{"formula": "amorphous SiO2 with 4.1 OH per nm²", "case": "reaction OH* + phenol → OPh* + H2O, 1.45 nm² cell", "xc": "HSE06-D3(BJ)//r2SCAN+rVV10", "remark": "r2SCAN+rVV10 missed its lab check on barriers; one patch of a glass that a learned potential made; the slab has a lower form", "transition-state energy (relative to the separated reactants) [eV]": 0.35}